Simulation summary

tantalum sulfide (TaS2), bismuth dopant on a tantalum site (BiTa) in a sheet, in-plane εxx = εyy = +4%, 1/12 substitution by PET-OMAD-S (machine-learned potential) => energy of substitution 2.66 eV
CrB-type CaSi (space group #63), yttrium dopant on a calcium site (YCa), 1 out of 16 by MS2 => density of states within about 0.4 eV of the Fermi energy 0.386 states/eV per atom
Ni3S2 (space group R32), (10-11) surface, 12.2 Å film by r²SCAN+rVV10 (remark: doubtful: it includes the strain energy of another functional's geometry) => γ_surf 1.06 J m-2
MoGaSi (space group P3212), (0001) surface, 11.0 Å film by RPBE => workfunction 3.99 eV
bismuth sulfide (Bi2S3) (space group #166), sheet, layer number N = 1 by PBE+D3 => ionization energy 6.67 eV
hafnium oxide (HfO2) (space group #164), sheet, 2 ML by DFT (LDA) => cleavage energy 0.11 J m-2
AgFeGa4Se8 (space group P1), As substituting for Se (site 2 of 4), 1 in 16 by PET-OMat-S (machine-learned potential) => energy of substitution 1.11 eV
Ca-Ga compound CaGa (space group #63), (100) slab, thickness t = 5.9 Å by DFT (PBE) => density of states within about 0.2 eV of the Fermi energy 0.428 states/eV per atom
Pd-Ag compound PdAg3 (space group #187) by DFT (PBEsol) => volume per atom 16.1 Å3/atom
Co2SbAsSe2 (space group P21) by DFT (PBEsol) => lowest q = 0 optical phonon frequency ν_opt (minus sign if imaginary) 110.8 cm⁻¹
Ba2PtAuAs2 (space group P-6m2) by DFT (PBE) (remark: doubtful) => density of states within about 0.2 eV of the Fermi energy 0.356 states/eV per atom
Ti2O, (10-11) film, about 11 Å thick by DFT (PBE) => unit-cell edge length a 2.979 Å, cell parameter along the b axis 10.91 Å, average nearest-neighbor distance 2.095 Å, thickness d from the bottommost to the topmost atom 9.434 Å
Mn-Fe compound MnFe (space group #221), zinc dopant on a manganese site (ZnMn), 6.25% Zn-doped by DFT (LDA) => unit-cell edge length a 2.743 Å, mean distance between the dopant and its 8 nearest neighbours 2.423 Å, change in average atomic volume 0.166 %
CoNiGeSi (space group #4) by DFT (PBEsol) => shortest interatomic contact 2.306 Å
indium aluminum nitride (InAlN2), (010) film, with a thickness of about 12 Å, orientation given in the ordered crystal's own axes by HSE06@PBE => ionization energy 6.02 eV
orthorhombic Cu2GeSe3, (010) slab, thickness t = 5.9 Å by PET-OMat-S (machine-learned potential) => γ_surf 0.26 J m-2